Simulation summary

LDA+U gives K₂AgFeF₆ (Fm-3m, cubic) (+2% uniaxial strain along [111]) (remark: not the ground state) a V/N of 14.6 Å³ per atom. HSE03 gives Ta3VO10 (Pm) (+1.2% biaxial strain in the (001) plane) a theoretical Eg of 2.72 eV. PBE gives a sheet of PtPdSe2S2 (-0.8% biaxial strain in its plane) a theoretical direct band gap of 1.408 eV. LDA gives monoclinic ZrO₂ (P2₁/c, monoclinic) (-1.5% biaxial strain in the (010) plane) a me* of 1.21 m₀.